DFT results

Calculations on a neutral H interstitial defect in NaPt3B in P6/mmm, No. 191 (pure-element reservoirs, 30-atom supercell) with r2SCAN+D3(BJ)-ATM yield an E_form of 0.16 eV.
Calculations on neutral interstitial Zr in monoclinic zirconia (24-atom simulation cell, O-rich chemical potentials) with GGA-PBEsol (remark: doubtful: it includes the strain energy of another functional's geometry) yield an E_form of 13.87 eV.
Calculations on neutral interstitial As in In3Al3P5As in P3m1, No. 156 (pure-element reservoirs, 36-atom supercell) with GGA-PBEsol yield an E_form of 2.40 eV.
Calculations on neutral interstitial Sb in Bi2Sb2STe5 in Cm, No. 8 (pure-element reservoirs, 30-atom supercell) with LDA (remark: doubtful: it includes the strain energy of another functional's geometry) yield an E_form of 1.20 eV.
With GGA-PBE, we obtain for a neutral H interstitial in ZrCuSiP in P4/nmm (32-atom cell, from the pure elements) (remark: doubtful: it includes the strain energy of another functional's geometry) an E_form of 1.00 eV.
With SevenNet-l3i5 (machine-learned potential), we obtain for a neutral P-on-As antisite in Al2PAs in P3m1 (36-atom cell, from the pure elements) an E_form of -0.28 eV.
Calculations on a neutral Ga vacancy in calcite-type gallium borate (pure-element reservoirs, 40-atom supercell) with PET-OMat-S (machine-learned potential) yield an E_form of 9.27 eV.
Calculations on a neutral O interstitial in TiGeO4 in P-421m (24-atom cell, from the pure elements) with MACE-MPA-0 (machine-learned potential) yield an E_form of 2.12 eV.
With revPBE, we obtain for a neutral Li vacancy (14-fold site) in LiH2N in C2, No. 5 (pure-element reservoirs, 32-atom supercell) an E_form of 3.09 eV.
With GGA-PBEsol, we obtain for a neutral Mo vacancy in W7Mo in C2/m (32-atom cell, Mo-rich) an E_form of 3.39 eV.
With GGA-PBEsol, we obtain for a neutral H interstitial defect in InGaAlN3 in P3m1, No. 156 (pure-element reservoirs, 24-atom supercell) an E_form of 1.71 eV.
With MACE-MPA-0 (machine-learned potential), we obtain for a neutral O vacancy (4-fold site) in Ba2LaTaO6 in C2/m, No. 12 (pure-element reservoirs, 30-atom supercell) an E_form of 6.27 eV.
With GGA-PBE, we obtain for a neutral C vacancy (next to 3 Hf and 3 W) in Hf2W2C3 in R-3m (28-atom cell, from the pure elements) an E_form of 1.29 eV.
With GGA-PBE, we obtain for a neutral Pt vacancy in L11 PtCu in R-3m, No. 166 (32-atom simulation cell, Pt-rich chemical potentials) an E_form of 1.80 eV.
Calculations on a neutral Te-on-S antisite (site 3 of 3) in a sheet of Hf2Te3S3 (under +1% of biaxial strain in its plane, 32-atom cell, from the pure elements) with r²SCAN yield an E_form of 1.09 eV.
Calculations on a neutral vanadium vacancy in Nb2VTiN4 in P-3m1, No. 164 (pure-element reservoirs, 32-atom supercell) with revPBE (remark: doubtful: it includes the strain energy of another functional's geometry) yield an E_form of 2.29 eV.
With PW91, we obtain for a neutral C vacancy (next to 3 Si and 1 Ta) in TaSiC2 in R3m, No. 160 (pure-element reservoirs, 28-atom supercell) (remark: doubtful: it includes the strain energy of another functional's geometry) an E_form of 1.43 eV.
With GGA-PBE, we obtain for neutral interstitial Cd in CdBiO2Br in P2_1/m, No. 11 (pure-element reservoirs, 30-atom supercell) (remark: doubtful: it includes the strain energy of another functional's geometry) an E_form of 2.33 eV.
With GGA-PBE, we obtain for neutral Sb on the Ga site (site 4 of 4) in InGa4AlSb6 in P3m1, No. 156 (pure-element reservoirs, 36-atom supercell) an E_form of 1.47 eV.
Calculations on neutral Cu on the S site (next to 2 Al, 1 Cu and 1 In) in CuInAl4S8 in R3m, No. 160 (pure-element reservoirs, 28-atom supercell) with GGA-PBE yield an E_form of 3.16 eV.
With GGA-PBEsol, we obtain for a neutral Ge-on-Si antisite (site 4 of 5) in GeSi5C6 in P3m1 (48-atom cell, from the pure elements) an E_form of 1.27 eV.
Calculations on a neutral Cu vacancy (site 3 of 3) in AgCu5Sn2 in Pmm2 (32-atom cell, from the pure elements) with GGA-PBEsol yield an E_form of 0.22 eV.
Calculations on a neutral C interstitial defect in HfZn2Ge in P4/mmm, No. 123 (pure-element reservoirs, 32-atom supercell) with MACE-MPA-0 (machine-learned potential) yield an E_form of 0.84 eV.
Calculations on a neutral Se vacancy in InGaSSe in P-6m2 (32-atom cell, from the pure elements) with PBEsol+D3(BJ) (remark: doubtful: it includes the strain energy of another functional's geometry) yield an E_form of 1.93 eV.
With SCAN, we obtain for a neutral O interstitial defect in RuC2 in Pmmn, No. 59 (24-atom simulation cell, Ru-rich chemical potentials) (remark: doubtful: it includes the strain energy of another functional's geometry) an E_form of -1.00 eV.
Calculations on neutral Al on the C site in TiNbAlC in P-6m2, No. 187 (+0.5% biaxial (0001) strain, 32-atom supercell, elemental reference states) with GGA-PBEsol yield an E_form of 6.02 eV.
Calculations on a neutral As vacancy (site 2 of 2) in ordered GaP0.5As0.5 in Cm, No. 8 (pure-element reservoirs, 32-atom supercell) with LDA (remark: doubtful: it includes the strain energy of another functional's geometry) yield an E_form of 3.57 eV.
Calculations on a neutral C vacancy (site 4 of 5) in Sn2Si3C5 in R3m (30-atom cell, from the pure elements) with GGA-PBEsol yield an E_form of 3.61 eV.
With LDA, we obtain for a neutral Si vacancy (site 4 of 4) in Ge2Si in P3m1 (36-atom cell, Si-rich) (remark: doubtful: it includes the strain energy of another functional's geometry) an E_form of 3.08 eV.
With vdW-DF-C09, we obtain for a neutral Si vacancy (site 2 of 3) in Si5C3Ge2 in Cm, No. 8 (pure-element reservoirs, 30-atom supercell) (remark: doubtful: it includes the strain energy of another functional's geometry) an E_form of -0.04 eV.
With vdW-DF-cx, we obtain for a neutral F vacancy (next to 1 Sn) in barium tetrafluorostannate (BaSnF4) in P4/nmm, No. 129 (pure-element reservoirs, 24-atom supercell) an E_form of 5.14 eV.
With GGA-PBE, we obtain for a neutral W vacancy (site 3 of 3) in HfWN2 in P3, No. 143 (pure-element reservoirs, 36-atom supercell) an E_form of 1.26 eV.